We ran r²SCAN+rVV10 on TaTiSe4 (No. 2) and found that its lattice constant a is 3.521 Å, its lattice constant b is 6.111 Å, its lattice constant c is 7.124 Å, its density is 6.786 g/cm³, its mean distance to the nearest neighbour is 2.567 Å and its mean distance from Ti to its 6 nearest neighbours is 2.565 Å. When CdLiPSe4 (No. 82) is calculated with r2SCAN meta-GGA, the lattice constant a is 6.274 Å and the lattice constant c is 9.678 Å.